{"compound": "near-interface O vacancy in HfO₂/Ge(001)", "system": "1.2 Å into the amorphous HfO2 from interface 1, the upper (001) face of Ge against HfO2, at a site bonded to 1 Ge + 1 Hf", "method": "r2SCAN meta-GGA", "remark": "one site in one model; shallow levels aren't counted; includes a wider rearrangement of the stack; the defect moves or rebonds away from this site; a lower structure may be missing", "Fermi-level-independent charge state within the band gap of Ge [e]": 2}